Calculated properties

At the r2SCAN level, an In atom (neighbours O at 2.01, 2.03, 2.12 and 2.12 Å; nearest metal In at 3.02 Å; 2.21 Å from the defect) at an O vacancy (charge +1; the missing O was bonded to 2 In and 1 Ga; nearest metals In at 2.1 Å, In at 2.2 Å, Ga at 3.0 Å, In at 3.2 Å and Ga at 3.5 Å) in amorphous form of InGaZnO₄ (remark: a learned potential made the glass; it may ionize in a larger cell; this form is never the stable one in HSE06) shows a l = 0 component of the spin population in the atom's PAW augmentation sphere of 0.014 electrons, an atomic p spin population (PAW sphere) of 0.009 electrons and a d-orbital spin population in the atom's PAW sphere of 0.006 electrons.